Q: What does RPBE//rev-vdW-DF2 give for CHC adlayer on the Ru(0001) surface (A = 1.02 nm²) (remark: at best metastable in rev-vdW-DF2)?
A: The E_form per adsorbate (mean, 9.8 nm⁻², reference states CH4(g), H2(g)) is 3.96 eV.

Q: What does optB88-vdW//rev-vdW-DF2 give for SiH adlayer on the Mo(321) surface (A = 1.11 nm²)?
A: The E_form per adsorbate (mean, 0.9 nm⁻², reference states SiH4(g), H2(g)) is -1.69 eV, the E_form per adsorbate (mean, 3.6 nm⁻², reference states SiH4(g), H2(g)) is -1.63 eV, the E_form per adsorbate (mean, 5.4 nm⁻², reference states SiH4(g), H2(g)) is -1.53 eV, the E_form per adsorbate (mean, 7.2 nm⁻², reference states SiH4(g), H2(g)) is -1.44 eV, the E_form per adsorbate (mean, 9.0 nm⁻², reference states SiH4(g), H2(g)) is -1.36 eV and the E_form per adsorbate (mean, 10.8 nm⁻², reference states SiH4(g), H2(g)) is -1.32 eV.